When CO adsorbed on the mixed aluminum/cobalt-terminated (110) face of CoAl already carrying 13.2 aluminum adatoms per square nanometer (0.91 nm² surface supercell) is calculated with optB88-vdW//rev-vdW-DF2 (remark: the same calculation in rev-vdW-DF2 missed its lab check on clean surfaces), the energy of adsorption (negative = exothermic) is -1.38 eV and the weakening of adsorption relative to the clean surface (positive if weaker) is 0.84 eV.

We ran r2SCAN+rVV10//rev-vdW-DF2 on AlI$_{3}$ on the Al-terminated (110) surface of D0₂₃ ZrAl$_{3}$ (remark: the same calculation in rev-vdW-DF2 missed its lab check; some starts fell apart, so it may be short-lived) and found that its energy of adsorption (negative = exothermic) is -2.60 eV and its formation energy relative to Al(s), HI(g) and H$_{2}$(g) is -5.44 eV.

We ran rev-vdW-DF2 on chd adsorbed on Rh(111) precovered with 3.0 PF$_{3}$ per nm² (1.01 nm² cell, chd: 1,3-cyclohexadiene) (remark: this method missed its lab check on clean surfaces) and found that its energy of adsorption (negative = exothermic) is -2.30 eV and its weakening of adsorption relative to the clean surface (positive if weaker) is 0.10 eV.

We ran ωB97M-V//r2SCAN+rVV10 on atomic N adsorbed on GaN(0001), with three F for every four top Ga atoms (coverage of 0.95 nm⁻²) (remark: not checked against measurements; the slab has an unscreened polarization field; a bond of the surface opens) and found that its adsorption energy, defined as E(adsorbate/surface) − E(surface) − E(free adsorbate) is -1.89 eV and its ΔE$_{ads}$ relative to ½ N$_{2}$(g) is 3.12 eV.

We ran RPBE//rev-vdW-DF2 on Mo((CH3)3CN)2(N(CH3)2)2 adsorbed on Si-terminated tetragonal MoSi2(112) precovered with 19.4 Mo per nm² (1.65 nm² surface supercell) (remark: the same calculation in rev-vdW-DF2 missed its lab check on clean surfaces; an adsorbed state may be short-lived) and found that its energy of adsorption (negative = exothermic) is -1.79 eV and its weakening of adsorption relative to the clean surface (positive if weaker) is -1.73 eV.

We ran optB88-vdW//rev-vdW-DF2 on H$_{2}$ on Al-terminated RuAl(100) with 5.6 I atoms per nm² preadsorbed (1.07 nm² surface supercell) (remark: the same calculation in rev-vdW-DF2 missed its lab check on clean surfaces; a stray imaginary mode, so a lower structure may lie near) and found that its energy of adsorption (negative = exothermic) is -0.09 eV and its weakening of adsorption relative to the clean surface (positive if weaker) is -0.03 eV.

We ran r2SCAN+rVV10 on SiF$_{4}$ adsorbed on the bare (100) facet of Cu (0.99 intact molecules per nm²) (remark: this method missed its lab check) and found that its adsorption energy, defined as E(adsorbate/surface) − E(surface) − E(free adsorbate) is -0.30 eV.

We ran rev-vdW-DF2 on cyclo-CH$_{2}$CH$_{2}$CH$_{2}$CH$_{2}$CH$_{2}$CH$_{2}$_ads at the Pt(111) surface (remark: this method missed its lab check) and found that its energy of adsorption (negative = exothermic) is -0.76 eV and its formation energy (reference species: CH$_{4}$(g), H$_{2}$(g)) is 3.05 eV.

We ran RPBE//rev-vdW-DF2 on SiBrI3 adsorbed on Si-terminated ZrSi2(021) (axes c < a < b) (remark: the same calculation in rev-vdW-DF2 missed its lab check; an adsorbed state has a lower form, perhaps behind a barrier; some starts fell apart, so it may be short-lived) and found that its energy of adsorption (negative = exothermic) is 0.60 eV and its formation energy referenced to gas-phase HBr, SiH$_{4}$, HI and H$_{2}$ is -1.79 eV.

We ran RPBE//rev-vdW-DF2 on Mo(C$_{6}$H$_{6}$)$_{2}$ on Mo(321) with 10.8 preadsorbed H atoms per nm² (1.67 nm² surface supercell) (remark: the same calculation in rev-vdW-DF2 missed its lab check on clean surfaces; an adsorbate's ring lies on the surface, and has nearly left its metal) and found that its energy of adsorption (negative = exothermic) is -0.15 eV and its weakening of adsorption relative to the clean surface (positive if weaker) is 2.47 eV.

We ran rev-vdW-DF2//r2SCAN+rVV10 on OH adsorbed on the graphite(0001) surface (0.77 intact molecules per nm²) (remark: not checked against measurements) and found that its adsorption energy, defined as E(adsorbate/surface) − E(surface) − E(free adsorbate) is -0.88 eV.

When SiH3Cl adsorbed on Si-terminated IrSi(011) (axes b < a < c) precovered with 7.6 Si per nm² (1.57 nm² cell) is calculated with rev-vdW-DF2 (remark: this method missed its lab check on clean surfaces), the energy of adsorption (negative = exothermic) is -0.40 eV.

When GaMe3 adsorbed on α-cristobalite SiO2(101) with 4.9 OCH3 per nm² (coverage 0.61 per nm², intact) is calculated with ωB97M-V//r2SCAN+rVV10 (remark: not checked against measurements; at best metastable, as a reacted form is lower in r2SCAN+rVV10), the adsorption energy, defined as E(adsorbate/surface) − E(surface) − E(free adsorbate) is -0.77 eV.

We ran r2SCAN+rVV10 on SiF$_{4}$ on anatase TiO$_{2}$(101) fluorinated to 5.2 nm⁻² terminal F plus 5.2 nm⁻² bridging F (0.86 intact molecules per nm²) (remark: not checked against measurements) and found that its adsorption energy, defined as E(adsorbate/surface) − E(surface) − E(free adsorbate) is -0.30 eV.

When SiMe3Cl adsorbed on hydroxylated monoclinic ZrO2(001), with 7.5 bridging OH per nm² (0.93 intact molecules per nm²) is calculated with HSE06-D3//r2SCAN+rVV10 (remark: not checked against measurements; at best metastable, as a reacted form is lower in r2SCAN+rVV10), the adsorption energy, defined as E(adsorbate/surface) − E(surface) − E(free adsorbate) is -0.74 eV.

When Ti(OiPr)4 adsorbed on fluorinated bixbyite Y2O3(111), with 3.1 bridging F per nm² (coverage 0.52 per nm², intact) is calculated with r2SCAN+rVV10 (remark: not checked against measurements), the adsorption energy, defined as E(adsorbate/surface) − E(surface) − E(free adsorbate) is -3.30 eV.

We ran RPBE//rev-vdW-DF2 on atomic I adsorbed on Ru(0001) precovered with 0.6 cymene per nm² (1.59 nm² cell, cymene: p-cymene) (remark: the same calculation in rev-vdW-DF2 missed its lab check on clean surfaces) and found that its energy of adsorption (negative = exothermic) is -2.87 eV.

We ran r2SCAN+rVV10//rev-vdW-DF2 on Si$_{3}$H$_{8}$ adsorbed on the CH$_{3}$CH(CH$_{3}$)O-precovered, Si-terminated C54-TiSi$_{2}$(111) surface (4.4 CH$_{3}$CH(CH$_{3}$)O/nm²) (1.36 nm² surface supercell) (remark: the same calculation in rev-vdW-DF2 missed its lab check on clean surfaces; the surface itself rearranges; the layer rearranges into a lower form than its reference; an adsorbed state may be short-lived; it may split as it lands; the search may have missed a lower arrangement of the layer) and found that its energy of adsorption (negative = exothermic) is -0.32 eV.

When SiCl2F2 adsorbed on Co/Si-terminated CoSi2(110) is calculated with rev-vdW-DF2 (remark: this method missed its lab check), the energy of adsorption (negative = exothermic) is -0.34 eV and the formation energy referenced to gas-phase HF, SiH$_{4}$, HCl and H$_{2}$ is -4.47 eV.

We ran rev-vdW-DF2//r2SCAN+rVV10 on AlHMe2 adsorbed on bare monoclinic HfO2(-111) (0.76 intact molecules per nm²) (remark: not checked against measurements; counts from the monomer, though the vapour can be largely dimers) and found that its adsorption energy, defined as E(adsorbate/surface) − E(surface) − E(free adsorbate) is -2.41 eV.

When RhF$_{6}$ adsorbed on a MnP-type RhSi(011) slab (axes b < a < c), Si-terminated and precovered with 10.1 F per nm² (1.58 nm² surface supercell) is calculated with RPBE//rev-vdW-DF2 (remark: the same calculation in rev-vdW-DF2 missed its lab check on clean surfaces; the surface itself rearranges; it may split as it lands; the layer has a lower arrangement that the search missed; may include a further rebuilding of the surface), the energy of adsorption (negative = exothermic) is -3.85 eV.

When RuCp2 adsorbed on GaAs(110), with one OH on each top Ga and one H on each top As (0.74 intact molecules per nm²) is calculated with rev-vdW-DF2//r2SCAN+rVV10 (remark: not checked against measurements; the surface is metastable, as it has a lower form), the adsorption energy, defined as E(adsorbate/surface) − E(surface) − E(free adsorbate) is -0.56 eV.

When CH$_{3}$ adsorbed on the Ir(211) surface with 8.2 preadsorbed CH$_{3}$ per nm² (1.09 nm² surface supercell) is calculated with RPBE//rev-vdW-DF2 (remark: the same calculation in rev-vdW-DF2 missed its lab check on clean surfaces), the energy of adsorption (negative = exothermic) is -0.48 eV and the weakening of adsorption relative to the clean surface (positive if weaker) is 1.70 eV.

We ran optB88-vdW//rev-vdW-DF2 on Al(N(CH3)2)3 adsorbed on Al-terminated θ-CuAl2(001) precovered with 2.2 hfac per nm² (1.83 nm² cell, hfac: hexafluoroacetylacetonate) (remark: the same calculation in rev-vdW-DF2 missed its lab check on clean surfaces; the surface itself rearranges; the layer rearranges into a higher form than its reference, and a lower one may exist; the layer has a lower arrangement that the search missed; the search may have missed a lower arrangement of the layer) and found that its energy of adsorption (negative = exothermic) is -1.72 eV.

When Ta(NtBu)(NEt2)3 adsorbed on 4H-SiC(0001), with one H on each top Si atom (0.64 intact molecules per nm²) is calculated with rev-vdW-DF2//r2SCAN+rVV10 (remark: not checked against measurements), the adsorption energy, defined as E(adsorbate/surface) − E(surface) − E(free adsorbate) is -0.75 eV.

When Ge(100)-(2×1) with one H on each dimer atom and adsorbed WCl$_{5}$ (0.78 intact molecules per nm²) is calculated with rev-vdW-DF2//r2SCAN+rVV10 (remark: not checked against measurements), the adsorption energy, defined as E(adsorbate/surface) − E(surface) − E(free adsorbate) is -0.83 eV.

When Cl$_{2}$/hydroxylated wz-ZnO(0001) with a bridging OH coverage of 5.6 nm⁻² (0.92 intact molecules per nm²) is calculated with HSE06-D3//r2SCAN+rVV10 (remark: not checked against measurements; partly dissociated, with a bond stretched by over 18%; the slab has an unscreened polarization field; at best metastable, as a reacted form is lower in r2SCAN+rVV10; a bond of the surface opens), the adsorption energy, defined as E(adsorbate/surface) − E(surface) − E(free adsorbate) is -1.00 eV.

When GeH$_{4}$ on the fully Si–CH$_{3}$ terminated Si(111) surface (0.87 intact molecules per nm²) is calculated with HSE06-D3//r2SCAN+rVV10 (remark: not checked against measurements), the adsorption energy, defined as E(adsorbate/surface) − E(surface) − E(free adsorbate) is -0.19 eV.

We ran RPBE//rev-vdW-DF2 on atomic I adsorbed on Si-terminated TaSi2(10-12) precovered with 7.9 Si per nm² (1.53 nm² cell) (remark: the same calculation in rev-vdW-DF2 missed its lab check on clean surfaces; the surface itself rearranges) and found that its energy of adsorption (negative = exothermic) is -1.98 eV and its weakening of adsorption relative to the clean surface (positive if weaker) is 0.05 eV.

We ran r2SCAN+rVV10//rev-vdW-DF2 on Sc(N(CH3)2)3 adsorbed on Al/Sc-terminated Al3Sc(111) precovered with 3.4 CH3CH(CH2)CH3 per nm² (2.03 nm² surface supercell) (remark: the same calculation in rev-vdW-DF2 missed its lab check on clean surfaces) and found that its energy of adsorption (negative = exothermic) is -0.87 eV.

When NH$_{2}$ on InP(100) (2×2) with P dimers each bearing a single H (0.72 intact molecules per nm²) is calculated with r2SCAN+rVV10 (remark: not checked against measurements; a self-trapped state could be lower; the gap nearly closes, so it's sensitive to the cell and method; at best metastable, as a reacted form is lower in r2SCAN+rVV10), the adsorption energy, defined as E(adsorbate/surface) − E(surface) − E(free adsorbate) is -1.47 eV.

We ran optB88-vdW//rev-vdW-DF2 on HI on the Si-terminated tetragonal WSi$_{2}$(112) surface at an initial Cl coverage of 4.8 atoms/nm² (1.24 nm² surface supercell) (remark: the same calculation in rev-vdW-DF2 missed its lab check on clean surfaces) and found that its energy of adsorption (negative = exothermic) is -0.24 eV.